Simulation summary

HSE06 run on MgO (Fm-3m), substitutional scandium impurity at the magnesium site adjacent to a substitutional titanium impurity at the magnesium site, charge 0, spin 3/2, about C2v symmetry, nucleus: Sc with 6 O at 2.12 to 2.22 Å, part of the defect, 2.71 Å from the atom with the most spin (remark: transition-metal guests' couplings missed their lab check; the orbital term is left out, and may be large) finished: ⁴⁵Sc principal hyperfine coupling constant (smallest in magnitude) = 6.47 MHz, scandium-45 principal hyperfine parameter of second-largest magnitude = -7.49 MHz, largest-magnitude principal ⁴⁵Sc HFCC = -16.1 MHz, ⁴⁵Sc contact hyperfine coupling due to core spin polarization = -25.8 MHz